We ran one-shot HSE06 on r²SCAN+rVV10 orbitals and geometries on a free-standing (100) film of 2 cation layers cut from polar orthorhombic (Pca21) HfO2 (polar axis c, bare) (remark: not checked against measurements; the film left that phase as it relaxed, and what it became depends on the search; the k-mesh can miss a band edge) and found that its ionisation energy (mean of both faces) is 8.52 eV, its electron affinity averaged over both surfaces is 2.62 eV and its theoretical bandgap (counting any surface states) is 5.90 eV. We ran one-shot HSE06 on r²SCAN+rVV10 orbitals and geometries on a freestanding (011)-oriented ZrO2 thin film 8 cation layers thick, cut from the ferroelectric orthorhombic Pca2_1 phase (c as polar axis, positive polar surface functionalized with NH2⁻ and negative one with H⁺, areal density 1 per 38 Å² each) (remark: this method missed its lab check; sensitive to the arrangement of H; the k-mesh can miss a band edge) and found that its bulk-referenced ionization potential of the positively polarized surface is 7.71 eV and its ionization energy from the bulk VBM at the negative polar surface is 6.87 eV. When a free-standing (001) film of 6 cation layers cut from monoclinic (P21/c) Hf0.5Zr0.5O2 (Hf and Zr in alternate planes, with 2 × (O replaced by NH) on each face per 27 Å² cell) is calculated with one-shot HSE06 on r²SCAN+rVV10 orbitals and geometries (remark: this method missed its lab check; sensitive to the arrangement of H; the k-mesh can miss a band edge), the ionization energy from the bulk VBM at the surface with the higher vacuum level is 6.96 eV and the bulk-referenced IP of the surface with the lower vacuum energy is 6.54 eV.